Calculated properties

GaAl3As4 (space group Amm2), +1.2% biaxial strain in the (100) plane
functional: GFN1-xTB (tight binding)
remark: without LO-TO splitting
highest zone-center phonon: 337 cm-1

cubic CaZrO3 (space group Pm-3m), on the lattice of SrZrO3
functional: r²SCAN
computed smallest direct gap: 4.196 eV

CrTe<sub>2</sub>, ultrathin sheet
functional: PBEsol
remark: not the ground state
magnetic moment: 0.8 μB/atom

Bi (space group Im-3m)
functional: LDA
density of states within about 0.4 eV of the Fermi level: 0.633 states/eV per atom
energy relative to the R-3m structure: 106.3 meV/atom
Drude plasma energy (mean over directions): 10.58 eV
resistivity times mean free path, ρλ (mean over directions): 6.392 10⁻¹⁶ Ω m²

TaSnPt<sub>2</sub>Te<sub>8</sub> (space group No. 10)
functional: rev-vdW-DF2
volume: 28 Å³/atom

TiPdNi<sub>2</sub>Ge<sub>4</sub> (space group No. 6)
functional: MACE-MPA-0 (machine-learned potential)
bulk modulus: 113 GPa

ordered NbAs<sub>0.5</sub>P<sub>0.5</sub> (space group No. 44), +3% [010]/[100] shear strain
functional: PBEsol
remark: doubtful
density of states within about 0.2 eV of the Fermi level: 0.173 states/eV per atom
mean Fermi velocity: 3.096 10⁵ m/s

W<sub>2</sub>MoGe<sub>2</sub>Si<sub>4</sub> (space group No. 12)
functional: PBEsol
volume: 14 Å³/atom

VPb<sub>3</sub> (space group No. 223)
functional: SevenNet-l3i5 (machine-learned potential)
remark: without LO-TO splitting
highest zone-center phonon: 136 cm-1

CoNiAl3 (space group R3m)
functional: EAM (force field)
bulk modulus: 124 GPa

Cd<sub>2</sub>ZnS<sub>3</sub> (space group No. 44)
functional: PBE
volume: 24 Å³/atom

Pt3TeSSe4, 2D sheet
functional: HSE06@PBE
remark: doubtful
ionization potential: 6.0 eV

MgGa<sub>2</sub>H<sub>8</sub> (space group No. 164)
functional: r2SCAN+rVV10
hole mass (harmonic mean over directions): 1.245 m_e

rock-salt CuO
functional: PBEsol
density of states within about 0.2 eV of the Fermi level: 0.715 states/eV per atom
mean Fermi velocity: 4.722 10⁵ m/s

GaAl<sub>2</sub> (space group No. 164), (0001) in-plane biaxial strain of -2.4%
functional: LDA
remark: doubtful: the k-mesh, or the interpolation on it, may be too coarse
volume: 16 Å³/atom

LaAg<sub>2</sub> (space group No. 191)
functional: r2SCAN+D3(BJ)
density of states within about 0.2 eV of the Fermi level: 0.831 states/eV per atom
mean Fermi velocity: 4.443 10⁵ m/s